Within PW91, CuCdS2 in #160 is found to have a calculated bandgap energy of 0.00 eV.